Calculated properties

DFT (r2SCAN) gives nickel replacing cobalt in YCoGa5 in P4/mmm (site fraction 1/4) a lattice constant a of 4.195 Å, a lattice constant c of 6.751 Å, a mean distance from the doped site to its 8 nearest neighbours of 2.471 Å and a change in volume per atom of 0.428 %.

hybrid DFT (HSE06) gives the (101) BaSr2In3 surface in P4/mmm (7.7 Å thick) a work function of 2.90 eV.

WC gives the (10-10) RuIr surface in P-3m1 (4.7 Å thick) a density of states within about 0.2 eV of the Fermi level of 1.108 states/eV per atom.

HLE17 gives δ-strontium metasilicate a computed widest gap near the Fermi level of 5.904 eV and a computed gap between filled and empty levels of 5.904 eV.